Computed values

| crystal | symmetry | system | method | remark | result |
|---|---|---|---|---|---|
| LaYMn4Si4 | P4/mmm | neutral Si-on-Mn antisite, 30-atom cell, from the pure elements | SevenNet-l3i5 (machine-learned potential) | - | formation energy E_f 0.61 eV |
| HfNbCoSi₂ | No. 12 | - | r2SCAN+SOC | - | density of electronic states g(E) within roughly 0.4 eV on either side of the Fermi level 0.537 states/eV per atom |
| Gd₂CCl(11-20) slab | No. 166 | film thickness 7.3 Å | HSE06 | - | workfunction 2.48 eV |
| Y₃CuZn₂(101) slab | No. 123 | film thickness 9.9 Å | GGA-PBEsol | - | calculated E_g 0.00 eV |
| CsSnBiI₅Br | No. 9 | - | r²SCAN | doubtful: it includes the strain energy of another functional's geometry | formation enthalpy -1.00 eV per atom |
| Al₂Te₂BrI | No. 8 | P at the Te position (PTe) (site 1 of 2), 1-in-12 replacement | LDA | - | substitution energy 1.45 eV |
| Ir₄CuGa₃ | No. 139 | - | PET-OMat-S (machine-learned potential) | - | Hill shear modulus 87.11 GPa; modulus of elasticity (Hill average) 230.8 GPa; elastic stiffness coefficient c11 341.7 GPa; elastic stiffness coefficient c12 147.4 GPa; elastic stiffness coefficient c13 169.1 GPa; elastic stiffness coefficient c33 319.6 GPa |
| ZrPd₅In₄ | No. 123 | - | r²SCAN | - | a-axis lattice constant 3.348 Å; cell parameter along the c axis 15.91 Å; density ρ 10.08 g cm⁻³; mean nearest-neighbour (NN) spacing 2.834 Å; separation of the closest pair of atoms 2.810 Å |